First-principles data

PBEsol run on Li3SbNi2O6(010) in C2/m, 13.4 Å slab finished: CBM depth below vacuum = 4.45 eV
HSE06 run on cubic perovskite MoBaO3 in Pm-3m, Se dopant on a Mo site, 1 in every 8 substituted (remark: doubtful: the cell's symmetry or starting geometry may have kept it from a lower structure) finished: energy of substitution = 5.92 eV
PBEsol run on titanium gallium nitride (Ti10Ga6N) in P-31m, W dopant on a Ti site (site 2 of 3), 1 in every 20 substituted finished: N(E) within ~0.4 eV of EF = 0.883 states/eV per atom
r2SCAN+SOC run on Zr4CO in Pnc2, neutral Zr vacancy (next to 1 C and 2 O), relative to the pure elements, supercell of 24 atoms (remark: doubtful: it includes the strain energy of another functional's geometry) finished: defect formation energy = 3.12 eV
HISS run on lanthanum indium nitride (La6In2N) in Fm-3m, (111) surface, 17.5 Å slab finished: N(E) within ~0.2 eV of EF = 0.656 states/eV per atom
MACE-MPA-0 (machine-learned potential) run on intermetallic Ti2NbIn in P4/mmm finished: lowest optical phonon frequency at Γ (imaginary shown as negative) = 120.4 cm⁻¹
PBEsol run on Ti5Se4 in I4/m, W substituting for Ti (7-fold site), 1 in 15 finished: N(E) within ~0.4 eV of EF = 0.646 states/eV per atom
HSE06 run on yttrium platinum telluride (Y2PtTe), slab model of the (11-20) surface, thickness ≈ 12 Å, indices referred to the ordered cell, Pd substituted for the outermost Pt finished: workfunction = 3.23 eV